| formula | symmetry | system | theory | remark | result |
|---|---|---|---|---|---|
| amorphous ternary oxide containing gallium and zinc in a mole ratio of 1 to 2 | - | Zn atom (neighbours O at 1.93, 1.95, 2.00 and 2.09 Å; nearest metal Zn at 2.91 Å; 2.7 Å from the defect) at interstitial H (charge 0; as H on metal; nearest metals Zn at 1.6 Å, Zn at 1.7 Å, Ga at 2.6 Å, Zn at 2.7 Å and Zn at 2.9 Å) | r2SCAN | a learned potential made the glass; the structure isn't a minimum in HSE06; this form is never the stable one in HSE06 | atomic s spin population ρ_s in the PAW sphere -0.003 electrons; p spin population ρ_p inside the atom's PAW sphere -0.003 electrons; atomic d spin population ρ_d within the PAW radius 0.009 electrons |
| Re3As7 | Im-3m, no. 229 | r2SCAN-relaxed structure | r²SCAN + Boltzmann transport with a constant mean free path | this method missed its lab check; the mean Hall coefficient's sign depends on the scattering that is assumed; the bands' parts of the mean Hall coefficient nearly cancel, so unequal scattering could change even its sign | ordinary R_H at 295 K (low-field limit, negative if electron-like) 2.43 ×10⁻¹⁰ m³/C |
| clean Mo(110) | - | reaction MoCl5 → MoCl4* + Cl* at a full inhibitor layer of 1,3-dimethylimidazol-2-ylidene (bound by IMe → C5H7N2* + ½ H2; 2.6 per nm²), less one molecule per cell,, in-plane cell area 1.54 nm², pressure of the gas 10 Pa | transition-state theory on rev-vdW-DF2//r²SCAN+rVV10 | not checked against measurements; with estimated vibrations | log10(k/s⁻¹) from the adsorbed state at 400 °C 12.6 |
| aqueous oxidation of the Si-C bond of SiF3-CH3 (a cluster model of a low-k organosilicate) by peracetic acid | - | with 3 extra water molecules treated explicitly, 1 mol L⁻¹ etchant, oxidation via a multistep mechanism | ωB97M-V/SMD//B3LYP-D4 | this method missed its lab check; the change with temperature is unreliable; probably too high, as this functional overestimates saddles with a long O-O bond | ΔG‡ at 80 °C (maximum rise in G from the reactants or any prior minimum) 150.3 kJ/mol; log10(k_Eyring/s⁻¹) per bond at 80 °C with 1 mol/L etchant -9.4 |
| bare RuAl(110) | - | I atom (bonded to 2 Ru and Al of the surface) of reacted SiH2I2 (split into SiH (on Ru), H (on Ru), I (on Ru) and I (on Al and Ru)), coverage 1.00 per nm² | r²SCAN ΔSCF on r²SCAN+rVV10 geometries | its lab check passed, but had no case like this; other products may be lower | BE(I 3d5/2) relative to the Fermi edge with single-line experimental calibration 619.51 eV |
| Au/1H-MoS2 free-standing monolayer with two adjacent top-face S monovacancies (one Au atom) | - | - | RPBE on r²SCAN+rVV10 geometries | the same calculation in r2SCAN+rVV10 missed its lab check | E_sheet + E_free atom − E_sheet+atom at the most stable site 2.02 eV; saddle-point energy for passing through, measured from the free-atom limit 2.99 eV; lowest-energy-site energy with respect to an adatom on the pristine monolayer -1.69 eV; saddle-point energy for permeation through the sheet, relative to an adatom on the pristine sheet 3.32 eV |
| GeCl3 + SiH3Cl abstraction channel of the gas-phase GeCl4 + SiH3 reaction | - | - | PW6B95-D3(BJ)//ωB97X-D3(BJ) | the same calculation in ωB97M-V missed its lab check on activation energies | enthalpy of activation at 298 K (doublet pathway, from separated reactants) 8.4 kJ/mol |
| Si-terminated PtSi(011) slab with Ti substituted at one Si site 3.1 Å below the surface | - | cell edges b₀ < a₀ < c₀ | r²SCAN+rVV10 on rescaled rev-vdW-DF2 geometries | the same calculation in rev-vdW-DF2 missed its lab check on pure metals | E_f(Ti_Si) with respect to solid Ti and Si -0.08 eV; segregation energy relative to the equivalent site 5.1 Å below the surface (negative if this site is favored) -0.30 eV |
| the gas-phase ligand exchange MoCp2Cl2 + AlH3 → MoHCp2Cl + AlH2Cl | - | - | transition-state theory with Eckart tunneling on r²SCAN-D4//ωB97X-D3(BJ) | not checked against measurements; overstated, as the saddle lies below the reactants | log10(k_∞/cm³ molecule⁻¹ s⁻¹) at 100 °C -13.9; log10(k_∞/cm³ molecule⁻¹ s⁻¹) at 200 °C -14.0; log10(k_∞/cm³ molecule⁻¹ s⁻¹) at 300 °C -14.1; log10(k_∞/cm³ molecule⁻¹ s⁻¹) at 400 °C -14.1 |
| a-InGaZnO (In:Ga:Zn = 2:1:1) | - | O atom (bonded to 3 In and 1 Ga; 3.06 Å from the defect) at interstitial H (charge -1; as H on metal; nearest metals In at 1.7 Å, In at 2.1 Å, Zn at 2.5 Å, In at 3.2 Å and In at 3.4 Å) | LAK on r²SCAN geometries | such values missed their lab check; a learned potential made the glass; usually not the lowest form at this charge; includes a lasting rearrangement of the glass | ¹⁷O quadrupolar coupling constant C_Q 3.00 MHz |
| O_i in a supercell of amorphous Al2O3 between TaN(001) electrode slabs | - | 1.8 angstrom from the electrode's outer atomic plane at interface no. 2, 8.0×10¹³ per square centimetre | LAK | one site in one model; unstable Bader basins | Bader charge transfer from defect to electrode, in electrons gained by the electrode -0.42; Bader charge of the O atom -1.63 e |
| the gas-phase ligand exchange AlF3 + Zn(C2H5)2 → Al(C2H5)F2 + Zn(C2H5)F | - | - | CCSD(T)//ωB97X-D3(BJ) | not checked against measurements; the saddle lies below the separated products; part of the path wasn't followed, so the barrier may be higher; its basis overbinds saddles with such heavy atoms, so the barrier is probably too low | enthalpy of activation at 298 K measured from the separated reactants along the singlet path -87.7 kJ/mol |
| gas-phase reaction BMe2(OMe) → BMe(OMe) + Me | - | - | PBE0-D3(BJ) | not checked against measurements | bond dissociation enthalpy, ΔH_298 417.2 kJ/mol; entropy change of the reaction at 298 K and 1 bar 163 J/(mol K) |
| anatase cell of 8 TiO2 units with zinc replacing 1 of the titanium atoms and 2 H in the interstices | - | most stable ordering identified (P1), optimized at zero stress, undistorted anatase axes labeled so that a ≤ b, single-domain state at 0 K and fixed strain | r²SCAN+rVV10 with PBEsol's Born charges and ε∞ | this method missed its lab check; the cell is polar, so this may be a frozen ferroelectric's response | smallest principal component of the static permittivity tensor 22.7; intermediate principal static dielectric constant 67.9; maximum principal static relative permittivity 75.1 |
| rock-salt TiN(001) barrier layer of 4 atomic planes between fcc Ir(111) leads | - | stack listed bottom to top, 16:11:16 surface unit cells, maximum strain 2.4%, twist between close-packed rows of successive crystals 4° then 4°, leads aligned | LAK + Landauer transport | the same calculation in r2SCAN missed its lab check on sharp joins of pure metals; an idealized interface; a lower structure may exist | resistance–area product (RA) 2.70 fΩ m²; average reflection probability R 83.5 %; Landauer–Büttiker conductance per unit area 0.3094 ×10¹⁵ S/m² |
| CH3CCH3* on Si-terminated TiSi2(021) (C49 phase, cell with a < c < b) | - | - | rev-vdW-DF2 | this method missed its lab check | formation energy relative to CH4(g) and H2(g) 2.11 eV |